DFT results

tetragonal NaInGeO$_4$ [No. 82] by evGW0@r2SCAN -> theoretical band gap 5.31 eV
Pt2AgGa2 [P-3m1] by TM -> density of states within about 0.2 eV of the Fermi level 0.343 states/eV per atom
1T-NbSe$_2$, +5.4% shear deformation between [11-20] and [0001] by DFT (LDA) -> density of states within about 0.2 eV of the Fermi level 0.641 states/eV per atom, mean Fermi velocity 4.333 10⁵ m/s
tetragonal VCo$_3$Zn$_2$ [No. 123] by DFT (LDA) -> theoretical band gap 0.00 eV
trigonal Na$_3$Ta$_2$BiO$_9$ [No. 164] by DFT-HSE06 -> theoretical smallest direct gap 3.969 eV
rhombohedral MgCd$_4$Se$_2$Te$_3$ [No. 160], under 2 GPa by B3PW91 -> theoretical band gap 1.64 eV
Ge2SSe2Te [P3m1] by r2SCAN+rVV10 -> density of states within about 0.2 eV of the Fermi level 0.399 states/eV per atom
tetragonal MnAlSi [No. 129] by DFT-PBEsol -> volume 13.6 Å³ per atom